| Formula | Symmetry | Case | Theory | Remark | Result |
|---|---|---|---|---|---|
| 4H-SiC | P63mc, No. 186 | pair made of substitutional boron on the silicon site and substitutional magnesium on the silicon site (B(Si)–Mg(Si)), 4H polytype, charge -1, spin 1, on the quasi-cubic site of Si and the quasi-cubic site of Si, about C1 symmetry, nucleus: C with 1 B at 1.67 Å, 2 Si at 1.88 to 1.89 Å and 1 Mg at 2.16 Å, with the most spin | DD-PBE0 on HSE06 geometries | the ground state is unsure | ¹³C isotropic hyperfine parameter a_iso 25.5 MHz; b(¹³C) (where A∥ = a + 2b) 25.1 MHz; N↑ − N↓ in the atom's Voronoi cell 0.547 electrons |
| C | Fd-3m | S on C's site next to S on C's site, charge +1, spin 1/2, about C2h symmetry, nucleus: C with 3 C at 1.47 to 1.55 Å and 1 S at 1.67 Å, 1.67 Å from the atom with the most spin, mean of 2 alike | HSE06 | - | ¹³C isotropic hyperfine parameter a_iso -4.93 MHz; b(¹³C) (where A∥ = a + 2b) -0.88 MHz; N↑ − N↓ in the atom's Voronoi cell 0.004 electrons; atomic s spin population ρs (PAW sphere) -0.001 electrons |